formula; symmetry; case; method; remark; result
Al dangling bond (backed by three N) near the interface of Si3N4 on the polar faces of Al0.25Ga0.75N; -; cation-polar (0001) Al0.25Ga0.75N/Si3N4 interface #1, site 0.7 Å into Al0.25Ga0.75N; DFT (r2SCAN); "one site in one model; one charge is only metastable; the same calculation in HSE06 failed its lab check on Si and SiC"; energy of the 0/-1 transition level relative to the valence-band edge of Al0.25Ga0.75N 3.41 eV
monoclinic hafnium oxide; P21/c; nearest-neighbor V_O–Mg_Hf pair, charge +1, spin 1/2, on the O site with 3 Hf at a mean 2.08 Å, about C1 symmetry, nucleus: O with 2 Hf at 2.00 to 2.10 Å and 1 Mg at 2.11 Å, 2.57 Å from the atom with the most spin; r²SCAN on HSE06 geometries; this charge is never the stable one; "¹⁷O quadrupole coupling constant 2.00 MHz; Voronoi spin population of the atom 0.105 electrons"
Si(100)-(2×1):H (one H on each dimer atom) with 1.7 H per nm² replaced by Br; -; removal of one surface atom as SiBr(g), lateral cell area of 1.18 nm²; r²SCAN+rVV10; "not checked against measurements; an upper bound"; ΔE_rem (minimum over sites found, any ligands supplied by the surface) 6.35 eV
H-transfer step from adsorbed CCHCHCCCHO to the Rh(211) surface, CCHCHCCCHO* → CCHCHCCCO* + H*; -; -; harmonic transition-state theory on RPBE//rev-vdW-DF2; -; "log10 kf(200 °C) in s⁻¹ 5.9; log10 kf(300 °C) in s⁻¹ 7.1; log10 kf(400 °C) in s⁻¹ 8.0; log₁₀(k_−1/s⁻¹), reverse step, per site with θ = 1 for each reacting adsorbate, T = 300 °C 7.1"
Sc(acac)3 adsorbed on Al/Sc-terminated Al3Sc(111); -; acac: acetylacetonate; optB88-vdW//rev-vdW-DF2; the same calculation in rev-vdW-DF2 missed its lab check on binding energies; "G_ads (harmonic), 10 Pa, 200 °C -1.40 eV; G_ads (harmonic), 10 Pa, 300 °C -1.02 eV; G_ads (harmonic), 10 Pa, 400 °C -0.64 eV"
gas-phase EI fragmentation CF2ClI + e⁻ → [CF2I]⁺ + Cl + 2e⁻; -; -; CCSD(T)//ωB97X-D3(BJ); -; thermochemical reaction threshold ΔE(0 K) 11.43 eV
clean tungsten (110) surface; -; reaction MoOF4 → MoOF3* + F*, lateral cell area: 1.13 nm²; RPBE//r²SCAN+rVV10; "r2SCAN+rVV10 missed its lab check on barriers; a lower path may exist; other bonds change too"; ETS relative to the separated reactants -2.02 eV
Ne–Ir pair (neutral atoms, isolated); -; lowest unrestricted SCF solution located; scalar-relativistic r²SCAN; -; "number of unpaired electrons (nα − nβ) at r = 0.25 Å 1; number of unpaired electrons (nα − nβ) at r = 0.3 Å 1; number of unpaired electrons (nα − nβ) at r = 0.35 Å 1; number of unpaired electrons (nα − nβ) at r = 0.4 Å 1; number of unpaired electrons (nα − nβ) at r = 0.45 Å 1; number of unpaired electrons (nα − nβ) at r = 0.5 Å 1"
gas-phase reaction Ge(tBu)Cl3 → GeHCl3 + Me2C=CH2; -; -; transition-state theory on r²SCAN-D4//PBE0-D3(BJ); not checked against measurements; "log10 k∞ (s⁻¹) at 200 °C -24.7; log10 k∞ (s⁻¹) at 300 °C -18.0; log10 k∞ (s⁻¹) at 400 °C -13.3"
ZrO2 in space group Pca2₁ (No. 29); -; +2% biaxial strain in the (011) plane of the film; r²SCAN+rVV10; -; "crystallographic density 5.894 g/cm³; ω_eff of the polar phonons 287 cm^-1"
coincidence interface of tetragonal MoSi2(110) with β-Si3N4(0001); -; 3:1 surface unit cells, twist angle 29.9°, in-plane strain in Si3N4 of 3.1% and 2.8%; RPBE; "not checked against measurements; an idealized interface; a lower structure may exist; its electronic or magnetic state is unsure"; work of separation between the interfacial MoSi2 layer and the rest of the MoSi2 3.13 J m-2
reaction CoCl* → Co* + Cl* on Si-terminated CoSi2(111) precovered with 16.1 Si per nm²; -; simulation cell of 1.12 nm² in the surface plane; harmonic transition-state theory on r²SCAN+rVV10//rev-vdW-DF2; the same calculation in rev-vdW-DF2 missed its lab check on clean surfaces' barriers; "log10 kf(200 °C) in s⁻¹ 8.8; log10 kf(300 °C) in s⁻¹ 9.5; log10 kf(400 °C) in s⁻¹ 9.9; log₁₀(k_−1/s⁻¹), reverse step, per site with θ = 1 for each reacting adsorbate, T = 300 °C 9.6"
anatase TiO2 with 1 Al for Ti and 1 F for O in 16 formula units; -; lowest arrangement found, stress-free; r²SCAN+rVV10; "this method missed its lab check; these methods wrongly put other TiO2 phases below rutile"; relative energy (rutile = 0) 13.6 meV per formula unit
the transition state of the gas-phase abstraction Rh(EtCp)(chd) + H → Rh(cyclo[C(CHCH3)CHCHCHCH])(chd) + H2; -; "doublet path; chd: 1,3-cyclohexadiene"; ωB97X-D3(BJ); -; "modulus of the imaginary frequency ω‡ 1361 cm^-1; Hirshfeld charge of the first reactant fragment 0.04 e; integrated spin density on the atoms of reactant 1 0.51"
RuH2(PF3)3 adsorbed on the Ru(0001) surface precovered with 5.7 × 10^14 CO/cm²; -; simulation cell of 1.59 nm² in the surface plane; rev-vdW-DF2; -; "shortest ruthenium-ruthenium bond from adsorbate to surface 2.78 Å; minimum adsorbate–surface H–Ru distance 1.92 Å; d_max(Ru-P) within the adsorbate 2.22 Å; d_max(F-P) within the adsorbate 1.58 Å; d_max(Ru-H) within the adsorbate 1.92 Å"
gas-phase dissociative ionization e⁻ + TaF5(NHMe2) → TaF4(NHMe2) + F⁺ + 2 e⁻; -; -; ωB97M-V//ωB97X-D3(BJ); not checked against measurements; thermochemical reaction threshold ΔE(0 K) 23.71 eV
a-SiO2 functionalized with OH at 4.1 groups/nm²; -; "C atom (in C16H41HfN4; bonded to 2 H, N and C; C-N 1.45 Å, C-C 1.52 Å; one of 5 alike) of reacted Hf(NEt2)4 (turned into C16H41HfN4 (with H from the slab, on O)), coverage 0.34 × 10¹⁴ cm⁻²"; r²SCAN ΔSCF on r²SCAN+rVV10 geometries; "its lab check passed, but had no case like this; one small patch, and a learned potential made the glass; the surface is metastable, as it has a lower form; other products may be lower"; BE(C 1s) relative to E_vac of the surface prior to adsorption (single-line experimental calibration) 290.61 eV
Si-centred dangling bond with mixed Si₂Ge back-bonding near SiO2 on Si-strained Si0.5Ge0.5(001); -; Si0.5Ge0.5 side of interface 2, d = 0.8 Å; hybrid DFT (HSE06); "one site in one model; this method missed its lab check"; isotropic part of the 29Si hyperfine tensor at the atom with the largest spin, charge state 0 -310.5 MHz
the reaction CH2CH(CH2)O* + O* → CH2CH(CH)O* + OH* on Ir(211); -; -; RPBE//rev-vdW-DF2; -; ΔE‡ from the separately adsorbed reactants 1.95 eV
aqueous-phase reaction of H3PO4, aided by H3O⁺, with the silicon nitride model compound Si(NHSiH3)2(OH)-NHSiH3 to break the Si–N bond; -; 1 M pre-complexed etchant, +3 explicit H2O, associative route; PBE0-D3(BJ)/SMD//B3LYP-D4; this method missed its lab check; "ΔG‡ for Si-N bond cleavage via TS3 measured from the separated reactants at 25 °C 2.4 kJ mol⁻¹; product-complex free energy at 25 °C, referenced to the free reactants -41.2 kJ mol⁻¹"
one Ar atom on free-standing graphene with a 21.8° tilt boundary of pentagons and heptagons; -; -; RPBE-D3(0) on r²SCAN+rVV10 geometries; r2SCAN+rVV10 missed its lab check on the few such cases measured; physisorption binding energy Eb (negative for a bound state) -0.082 eV
amorphous Al2O3 with 7.2 OH per 100 Å² of surface; -; "reaction [C5H9O2]* + Mo(CO)6 → [C5H9O2]Mo(CO)5* + CO at a full inhibitor layer of pivalic acid (bound by tBuCOOH + OH* → C5H9O2* + H2O; 3.6 per nm²), less one molecule per cell,, cell footprint 1.11 nm², gas pressure set to 10 Pa"; transition-state theory on ωB97M-V//r²SCAN+rVV10; "not checked against measurements; one patch of a glass that a learned potential made; the slab has a lower form; with estimated vibrations"; "lg(r_net / s⁻¹) per site, competing pathways excluded, T = 150 °C -12.8; lg(r_net / s⁻¹) per site, competing pathways excluded, T = 250 °C -10.4; lg(r_net / s⁻¹) per site, competing pathways excluded, T = 350 °C -8.8"
bond cleavage in Mo(NH)F3* yielding Mo(NH)F2* and F* on the Mo/N-terminated (001) facet of β-phase Mo2N; -; -; harmonic transition-state theory on r²SCAN+rVV10//rev-vdW-DF2; the same calculation in rev-vdW-DF2 missed its lab check on barriers; "log10 kf(200 °C) in s⁻¹ 1.7; log10 kf(300 °C) in s⁻¹ 3.8; log10 kf(400 °C) in s⁻¹ 5.3; log₁₀(k_−1/s⁻¹), reverse step, per site with θ = 1 for each reacting adsorbate, T = 300 °C 7.2"
surface reaction MoO2Br2_ads → MoOBr2_ads + O_ads on Mo(110) with 6.2 × 10¹⁴ cm⁻² of preadsorbed O; -; simulation cell of 1.12 nm² in the surface plane; rev-vdW-DF2; the layer rearranges into a higher form than its reference, and a lower one may exist; "Mo-O bond length in the transition state (breaking bond) 2.72 Å; magnitude of the TS imaginary frequency with the slab atoms held fixed 56 cm^-1; q_ads(TS), net Bader charge -2.13 e; ZPE correction to Ea,fwd -0.02 eV"
germanium (Ge); Fd-3m; ordered alloy formed by replacing 1 out of every 2 Ge atoms with Sn, neutral GeSn supercell, space group F-43m, (111)[11-2] shear, all other stress components relaxed; RPBE; "not checked against measurements; earlier instabilities weren't tested"; "ideal shear strength τ_max (first peak of true stress vs. strain) 3.22 GPa; engineering shear strain at peak shear stress 24.5 %; Δτ_ideal/τ_ideal(pure host) -34.8 %"
Si–H bond cleavage in the silicon cluster model SiH(SiH3)2-H by OH⁻ in aqueous solution; -; 2 extra explicit H2O, [etchant] = 1 M, associative pathway; DLPNO-CCSD(T)/CBS//B3LYP-D4 plus ωB97M-V/SMD solvation; "this method missed its lab check; no saddle was found, so a constrained structure stands in for it"; free energy of the second transition state (Si–H bond breaking) relative to the isolated reactants at 25 °C 73.8 kJ mol⁻¹
cubic magnesium oxide (MgO); Fm-3m; (210) cleavage, both surfaces Mg–O terminated, initial interplanar distance 0.94 Å at the cleavage plane; DFT (r2SCAN); on a k-mesh that may miss the band edges; "calculated bandgap at a rigid opening displacement of 0.15 Å 5.56 eV; calculated bandgap at a rigid opening displacement of 0.3 Å 5.35 eV; calculated bandgap at a rigid opening displacement of 0.45 Å 5.10 eV; calculated bandgap at a rigid opening displacement of 0.51 Å 5.00 eV; calculated bandgap at a rigid opening displacement of 0.6 Å 4.84 eV; calculated bandgap at a rigid opening displacement of 0.8 Å 4.49 eV"
TiN(111) capped by 1 ML O in the next-layer N positions, with one in three O bearing H; -; "reaction O-H* + HfCl4 → O-HfCl3* + HCl at a full inhibitor layer of trimethoxy(propyl)silane (bound by Si(nPr)(OMe)3 + H* → SiC5H13O2* + CH4O; 1.8 per nm²), lateral cell area: 1.62 nm²"; r²SCAN+rVV10; "not checked against measurements; an unconfirmed saddle"; "ETS relative to the separated reactants 0.04 eV; transition-state energy relative to the adsorbed state 0.66 eV; change in transition-state energy due to the inhibitor (inhibited − uninhibited, most favorable site on each) 1.13 eV"
Si vacancy with added 4 H near the interface of nitrided SiO2 on 4H-SiC(11-20); -; depth 2.2 Å in 4H-SiC, interface 1; DFT (r2SCAN); "one site in one model; the defect moves or rebonds away from this site; includes a wider rearrangement of the stack; not checked against measurements"; binding energy (positive if bound) relative to 4 separate atoms of interstitial H 6.8 Å into the 4H-SiC (Fermi level at mid-gap of 4H-SiC) 15.99 eV
4H-silicon carbide; -; Na_C center, 4H, C(h) site, q = +3, Na off-site in an interstitial-vacancy-like geometry; hybrid DFT (HSE06); from a small supercell, whose images affect the defect strongly; "shortest Na–Si distance among the neighbors of Na and of its initial site 2.26 Å; longitudinal spring constant between sodium and its nearest silicon atom among the neighbors of its relaxed and initial positions 8.9 eV/Å²; Na–C distance for the 2 nearest C atoms among the neighbors of Na and of its initial site 2.31 Å; Na–C bond-stretching force constant k (2 closest C among the neighbours of Na and of its original site) 3.1 eV/Å²; length of each of the 2nd through 3rd shortest Na–Si contacts, counting neighbors of Na and of its unrelaxed position 2.38 Å; k_stretch(Na–Si) for the 2nd–3rd nearest Si neighbouring Na or its starting site 7.3 eV/Å²"
Rb–Lu pair (neutral atoms, isolated); -; zero of energy at infinitely separated atoms, lowest electronic state obtained; scalar-relativistic MP2; not checked against measurements; "pair potential V(r) at r = 1.6 Å 22.25 eV; pair potential V(r) at r = 1.8 Å 11.46 eV; pair potential V(r) at r = 2 Å 6.347 eV; pair potential V(r) at r = 2.2 Å 3.871 eV; pair potential V(r) at r = 2.4 Å 2.416 eV; pair potential V(r) at r = 2.6 Å 1.583 eV"
a-AlOF; -; reaction Al(hfac)2* + F* → Al vacancy + AlF(hfac)2(g) at a top Al atom (originally bonded to 4 F and 2 O), 1.39 nm² supercell with the surface rebuilt; HSE06-D3(BJ)//r²SCAN+rVV10; "not checked against measurements; a state may be metastable; one site of one small amorphous model"; desorption energy of the volatile etch product 3.84 eV